compound	space group	method	result
SrZnOTe	P2$_{1}$2$_{1}$2$_{1}$, #19	r2SCAN meta-GGA	hull distance 65 meV atom⁻¹; cohesive energy of the solid 3.87 eV atom⁻¹; volumetric mass density 5.33 g cm⁻³; heat of formation with spin-orbit effects included -1.769 eV atom⁻¹
Fr$_{2}$Pb$_{2}$S$_{3}$	I2$_{1}$3, #199	r2SCAN+rVV10	hull distance 50 meV atom⁻¹; volumetric mass density 5.31 g cm⁻³; heat of formation with spin-orbit effects included -0.836 eV atom⁻¹